DFT results

Task: estimate the transition-state theory on r2SCAN+rVV10 result for one Kr atom in hydrogenated amorphous carbon (a-C:H) with 36% H (modelled as C96H54) (at one cell's bottleneck, centred 1.64 Å from the nearest atom of the undisturbed glass, closest contact Kr to H 2.14 Å) (remark: not checked against measurements; the glass is a bond-switching model; uncertain by an order of magnitude or more; a real film may be far more permeable).
Answer: log_10 of the 25 °C dilute-gas permeability through that cell, expressed in mol s⁻¹ m⁻¹ Pa⁻¹ -54.8, log_10 of the 200 °C dilute-gas permeability through that cell, expressed in mol s⁻¹ m⁻¹ Pa⁻¹ -39.9 and log_10 of the 400 °C dilute-gas permeability through that cell, expressed in mol s⁻¹ m⁻¹ Pa⁻¹ -32.3

Task: estimate the r2SCAN+rVV10 result for a short-circuited metal-insulator-metal stack (metal: Mo(110), insulator: wurtzite AlN(0001)) (8 cation planes thick, bcc Mo strained to fit the film, abrupt single-domain model, polarized from bottom to top, with one N moved from the film's outermost layer into the electrode at the top interface, one per 42 Å², neutral cell, planes counted from the interface that the polarization points away from) (remark: not checked against measurements).
Answer: local band energy relative to EF in cation plane 1, with the defect minus without -0.03 eV, local band energy relative to EF in cation plane 2, with the defect minus without -0.17 eV, local band energy relative to EF in cation plane 3, with the defect minus without -0.31 eV, local band energy relative to EF in cation plane 4, with the defect minus without -0.46 eV, local band energy relative to EF in cation plane 5, with the defect minus without -0.60 eV and local band energy relative to EF in cation plane 6, with the defect minus without -0.71 eV

Task: estimate the r2SCAN+rVV10 result for the reaction MoO2Cl* → MoO2* + Cl* (further dissociation; following MoO2Cl2 → MoO2Cl* + Cl*; the grafted Mo is bonded to one N and one Ti of the surface) on bare TiN(100) facet (surface supercell of 1.16 nm²) (remark: not checked against measurements; other bonds change too).
Answer: E_rxn 1.00 eV

Task: estimate the r2SCAN+rVV10 result for an isolated MgO(110) slab of 10 cation planes built from the B1 (Fm-3m) phase (2×2 slab model with a 50 Å² cross section, 3 H₂O added to each of its two faces) (remark: not checked against measurements; sensitive to the arrangement of H).
Answer: effective coordination number (ECoN) of cation layer 1 from the higher-vacuum-level surface 5.0, effective coordination number (ECoN) of cation layer 2 from the higher-vacuum-level surface 5.9, effective coordination number (ECoN) of cation layer 3 from the higher-vacuum-level surface 6.0, effective coordination number (ECoN) of cation layer 4 from the higher-vacuum-level surface 6.0, effective coordination number (ECoN) of cation layer 5 from the higher-vacuum-level surface 6.0 and effective coordination number (ECoN) of cation layer 6 from the higher-vacuum-level surface 6.0

Task: estimate the rev-vdW-DF2 result for the reaction HCN* → CN* + H* on Mo/Si-terminated tetragonal MoSi2(110) (remark: a much lower path may exist).
Answer: breaking C-H bond distance at the TS 1.61 Å, magnitude of the imaginary frequency at the transition state in the rigid-slab approximation 712 cm^-1, q_ads(TS), net Bader charge -1.21 e and ZPVE correction to the forward barrier height -0.18 eV

Task: estimate the r2SCAN+rVV10 result for the Ba₄Zr₃O₁₀ member of the Ruddlesden-Popper homologous series (fully relaxed, space group I4/mmm, axes of the ideal Ruddlesden-Popper cell with a ≤ b) (remark: not checked against measurements).
Answer: average bond angle at the anions bridging octahedra 179.2 °

Task: estimate the PBE0-D3(BJ)//ωB97X-D3(BJ) result for the gas-phase ligand exchange Ir(CH2CHCHCH2)Cp + AlH3 → IrH(CH2CHCHCH2) + AlH2Cp (remark: not checked against measurements; one step's saddle wasn't found in DFT).
Answer: 298 K enthalpy of the transition structure for elementary step 1 of 2 on the singlet PES relative to infinitely separated reactants 25.0 kJ mol⁻¹

Q: What does HISS give for interstitial carbon (Cᵢ) in monoclinic hafnia (P2₁/c) (total spin moment of 0 μB in the +2 charge state and 1 μB in the +1 charge state) (remark: such values missed their lab check)?
A: The Franck–Condon shift dFC in charge state +2, from the geometry of charge state +1 is 1.78 eV, the SHR in charge state +2, from the geometry of charge state +1 is 40, the effective phonon energy ħΩ in charge state +2, along the +2/+1 configuration coordinate is 41 meV, the Franck–Condon shift dFC in charge state +1, from the geometry of charge state +2 is 1.48 eV, the SHR in charge state +1, from the geometry of charge state +2 is 33 and the effective phonon energy ħΩ in charge state +1, along the +2/+1 configuration coordinate is 41 meV.